Simulation summary

Si2CN4 (Aea2), Ga on C's site
functional: DD-RSH-CAM
remark: this charge state isn't settled
dNN(Ga–N) at q = +3: 1.85 Å
off-center displacement of Ga (charge state +3): 2.33 Å
dNN(Ga–N) at q = +2: 1.85 Å
off-center displacement of Ga (charge state +2): 1.84 Å
dNN(Ga–N) at q = +1: 1.78 Å
off-center displacement of Ga (charge state +1): 1.01 Å